Computed values

Q: What does DFT-PBE give for Hf$_2$TiMoSi$_2$ [P2$_1$/m, no. 11]?
A: The lattice constant a is 6.935 Å, the lattice constant b is 3.568 Å, the lattice constant c is 8.244 Å, the density is 9.069 g/cm³, the mean distance to the nearest neighbour is 2.617 Å and the β of the conventional cell is 90.40 °.

Task: estimate the PET-MAD-S 1.6 (machine-learned potential) result for ScIn$_2$GaN$_4$ [P3m1, no. 156].
Answer: volume 14.2 Å³ per atom

Q: What does Stillinger-Weber (force field) give for Cd$_7$SSe$_2$Te$_4$ [Cm, no. 8] (-1.6% biaxial strain in the (001) plane)?
A: The energy relative to the unstrained cell is 3.886 meV/atom and the mean in-plane stress, positive in tension is -1.268 GPa.

Q: What does DFT-PBE give for Ho$_{10}$CoGa$_3$ [P6$_3$/mmc, no. 194]?
A: The volume is 25.9 Å³ per atom.

Q: What does PBE+D3(BJ) give for TaMoSe$_4$ [P-6m2, no. 187] (+2% biaxial strain in the (0001) plane) (remark: without LO-TO splitting)?
A: The top optical phonon is 324 cm⁻¹.

Q: What does DFT-PBE give for KInTe2 [I4/mcm] (remark: without LO-TO splitting)?
A: The top optical phonon is 178 cm⁻¹.

Q: What does DFT-PBEsol give for NiCO3 [R-3c] (+1% uniaxial strain along [11-20]) (remark: doubtful)?
A: The hole mass (harmonic mean over directions) is 3.004 m_e.

Task: estimate the PET-OMAD-S (machine-learned potential) result for RbYAg$_8$ [C2/m, no. 12].
Answer: energy of formation 0.07 eV per atom